First-principles data

Formula; Space group; Method; Result; experimental value
Rb3Li4Mg4H5F10; Amm2, orthorhombic; hybrid DFT (HSE06); "calculated minimum direct band gap 6.43 eV; calculated electronic band gap E_g with SOC included 6.40 eV"; -
TlPbCuSiO4; P21, monoclinic; r2SCAN+U; calculated minimum direct band gap 2.50 eV; -
ZnSbAsO4; Pbam; r2SCAN+rVV10; calculated minimum direct band gap 3.37 eV; -
SbS2; C2/m, monoclinic; hybrid DFT (HSE06); calculated minimum direct band gap 2.09 eV; -
Zn7Mn9S16; P-4, tetragonal; DFT (r2SCAN); calculated minimum direct band gap 2.59 eV; -
winstanleyite (titanium tellurite); -; HSE06+D3; "calculated minimum direct band gap 4.14 eV; mass per unit volume 5.82 g/cc; energy relative to the most stable decomposition products -14 meV atom⁻¹"; density = 5.57 g/cm³ (winstanleyite, measured specific gravity)
PbPtS; P213, cubic; hybrid DFT (HSE06); calculated minimum direct band gap 0.69 eV; -
BaSnGeSbAs; Pm, monoclinic; hybrid DFT (HSE06); "calculated minimum direct band gap 0.50 eV; mass per unit volume 5.53 g/cc; energy relative to the most stable decomposition products 43 meV atom⁻¹"; -
Ti2Ta2O9; Cmmm, orthorhombic; hybrid DFT (HSE06); "calculated minimum direct band gap 3.72 eV; mass per unit volume 6.09 g/cc; energy relative to the most stable decomposition products 11 meV atom⁻¹"; -
CsLiSi2Te3; R3c, rhombohedral; hybrid DFT (HSE06); "calculated minimum direct band gap 2.15 eV; calculated electronic band gap E_g with SOC included 1.99 eV"; -
LaNb3O6; P6322; hybrid DFT (HSE06); calculated minimum direct band gap 2.31 eV; -
SrGd2O4; Pnma, orthorhombic; hybrid DFT (HSE06); "calculated minimum direct band gap 5.07 eV; calculated electronic band gap E_g with SOC included 5.04 eV"; -